Calculated properties

- TiN(001)/a-HfO₂/TiN(001) MIM structure with 5.2 added oxygen atoms per nm², N on O's site (2.1 Å into the amorphous HfO2 from the electrode's outer plane; nearest its centre are N at 0.0 Å, Ti at 1.7 Å and Hf at 2.1 Å) in a stack: PBEsol on r²SCAN geometries (remark: atoms' shifts narrowly missed their lab check; one small model of the interface; the stack has a lower, rebuilt form) initial-state Ti 2p BE with the defect minus that without it, for one atom 1.7 Å from the defect center -1.01 eV, initial-state Hf 4f BE with the defect minus that without it, for one atom 2.1 Å from the defect center -0.17 eV, initial-state Hf 4f BE with the defect minus that without it, for one atom 2.8 Å from the defect center -0.07 eV, defect-induced initial-state O 1s binding-energy shift for one atom 2.8 Å from the defect center (lower-valued of 2 site types at that distance) -0.14 eV, initial-state ΔBE(O 1s) due to the defect (single atom, higher ΔBE of 2 site types 2.8 Å from defect center) 0.00 eV, initial-state N 1s BE with the defect minus that without it, for one atom 2.9 Å from the defect center 0.06 eV